Simulation summary

a 6-layer stack of BN in Ab Bc Ca Bc Ab Bc stacking (stacking listed bottom to top, anions in uppercase) was studied in rev-vdW-DF2 (remark: not checked against measurements), where its ΔV (electrostatic potential averaged over atomic sites, layer 2 − layer 1, counted from the bottom) equals 163.0 mV, its ΔV (electrostatic potential averaged over atomic sites, layer 3 − layer 2, counted from the bottom) equals 137.4 mV, its ΔV (electrostatic potential averaged over atomic sites, layer 4 − layer 3, counted from the bottom) equals -136.0 mV, its ΔV (electrostatic potential averaged over atomic sites, layer 5 − layer 4, counted from the bottom) equals -138.1 mV and its ΔV (electrostatic potential averaged over atomic sites, layer 6 − layer 5, counted from the bottom) equals 103.0 mV.

6-layer WSe2 in AbA BcB CaC BcB CaC AbA stacking (stacking listed bottom to top, anions in uppercase) was studied in HSE06 on r2SCAN+rVV10 geometries (remark: not checked against measurements), where its ΔV (electrostatic potential averaged over atomic sites, layer 2 − layer 1, counted from the bottom) equals -37.3 mV, its ΔV (electrostatic potential averaged over atomic sites, layer 3 − layer 2, counted from the bottom) equals -44.9 mV, its ΔV (electrostatic potential averaged over atomic sites, layer 4 − layer 3, counted from the bottom) equals 44.3 mV, its ΔV (electrostatic potential averaged over atomic sites, layer 5 − layer 4, counted from the bottom) equals -45.6 mV and its ΔV (electrostatic potential averaged over atomic sites, layer 6 − layer 5, counted from the bottom) equals -52.5 mV.

Within r2SCAN+rVV10, a 6-layer stack of WS2 in AbA BcB CaC AbA CaC BcB stacking (sites lettered from the bottom, anions in capitals) (remark: not checked against measurements) is found to have a ΔV (electrostatic potential averaged over atomic sites, layer 2 − layer 1, counted from the bottom) of -46.5 mV, a Δne transferred upwards from layer 1 to layer 2 of 1.64 ×10¹² cm⁻², a ΔV (electrostatic potential averaged over atomic sites, layer 3 − layer 2, counted from the bottom) of -54.8 mV, a Δne transferred upwards from layer 2 to layer 3 of 1.69 ×10¹² cm⁻², a ΔV (electrostatic potential averaged over atomic sites, layer 4 − layer 3, counted from the bottom) of -54.9 mV and a Δne transferred upwards from layer 3 to layer 4 of 1.72 ×10¹² cm⁻².

Within rev-vdW-DF2, 4-layer GaS with AbbA CaaC BccB CbbC stacking (stacking listed bottom to top, anions in uppercase) (remark: not checked against measurements) is found to have a ΔV (electrostatic potential averaged over atomic sites, layer 2 − layer 1, counted from the bottom) of 23.4 mV, a ΔV (electrostatic potential averaged over atomic sites, layer 3 − layer 2, counted from the bottom) of 16.8 mV and a ΔV (electrostatic potential averaged over atomic sites, layer 4 − layer 3, counted from the bottom) of -7.1 mV.